First-principles data

KHBr2 (R-3m) | r2SCAN | electron band mass 0.44 mₑ
cubic NbIrPb (F-43m, no. 216) | TASK | electron band mass 0.27 mₑ
rhombohedral Be3Cd5S8 (R3m, no. 160) | r2SCAN | electron band mass 0.23 mₑ
tetragonal ordered Hg0.75Zn0.25Te (I-42m, no. 121) | HSE06 | electron band mass 0.03 mₑ
Rb3PSe4 (I-43m) | LDA | electron band mass 0.61 mₑ
tetragonal Ga2AlNP2 (I-4m2, no. 119) | PBEsol | electron band mass 0.15 mₑ
trigonal Mg2Zn4S3Te3 (P3m1, no. 156) | LAK | electron band mass 0.23 mₑ
monoclinic La2SnSe4 (C2/m, no. 12) | optB88-vdW | electron band mass 0.53 mₑ
rhombohedral InAl4N2P3 (R3m, no. 160) | HISS+SOC | electron band mass 0.21 mₑ
rhombohedral scandium(III) selenide (R-3c, no. 167) | r2SCAN | electron band mass 1.08 mₑ
Zr3Pt4As4 (I-42m) | PBEsol | electron band mass 0.13 mₑ
rhombohedral LaLiSTe (R-3m, no. 166) | r2SCAN | electron band mass 1.32 mₑ
GeSi7C8 (R3m) | HSE06 | electron band mass 0.54 mₑ
tetragonal ordered Cd0.2Zn0.8S0.2Se0.8 (I-4m2, no. 119) | WC | electron band mass 0.10 mₑ
tetragonal LiAlSiSe4 (I-4, no. 82) | r²SCAN+D3(BJ)+SOC | electron band mass 0.78 mₑ
rhombohedral BaBi2S4 (R-3m, no. 166) | r²SCAN+rVV10+SOC | electron band mass 0.32 mₑ
trigonal ordered Mg0.25Cd0.5Hg0.25Se (P3m1, no. 156) | PBEsol (remark: doubtful: the gap is so narrow that the bands may be inverted) | electron band mass 0.04 mₑ
monoclinic CsBeAs (C2/m, no. 12) | r2SCAN | electron band mass 0.73 mₑ
rhombohedral RbAuH2 (R-3m, no. 166) | PBEsol | electron band mass 0.55 mₑ
rhombohedral LuGaAl2O6 (R3m, no. 160) | PBEsol | electron band mass 0.36 mₑ
cubic SrTiIrGa (F-43m, no. 216) | PBEsol (remark: doubtful) | electron band mass 0.93 mₑ
monoclinic Li3AgSn2O6 (P2_1, no. 4) | r2SCAN | electron band mass 0.42 mₑ
tetragonal ordered Cs0.5Rb0.5K2TeH (I4/mmm, no. 139) | revTPSS | electron band mass 0.46 mₑ
BaSrCl4 (P4/nmm), 2 + 2 superlattice | LDA+SOC | electron band mass 0.40 mₑ